First-principles data

DFT-LDA gives Ga₂InAs₃ (space group No. 156) a ΔEf of -0.26 eV atom⁻¹.